Simulation summary

compound	symmetry	system	theory	remark	result
wurtzite AlN	P63mc	Ge on Al's site, charge -1, atom: N with 3 Al at 1.86 to 1.88 Å and 1 Ge at 2.02 Å, 2.0 Å from the defect	PBEsol ΔSCF on r2SCAN geometries	such values missed their lab check	E$_{B}$(N 1s) − E$_{B}$(N 1s, perfect crystal) -0.69 eV
fluorine substituting for oxygen in amorphous indium zinc oxide with In:Zn = 1:1	-	at an O site originally bonded to Zn at 1.93 Å, In at 2.11 Å, In at 2.13 Å, In at 2.62 Å	HSE06 hybrid DFT	a learned potential made the glass; not checked against measurements; one site in one model	reaction energy ΔE for V_O (charge 0) + ½F$_{2}$ → filled site (charge +1) with E$_{F}$ at the conduction band minimum (negative if favourable) -4.30 eV; reaction energy ΔE for V_O (charge +2) + ½F$_{2}$ → filled site (charge +1) with E$_{F}$ at the conduction band minimum (negative if favourable) -4.28 eV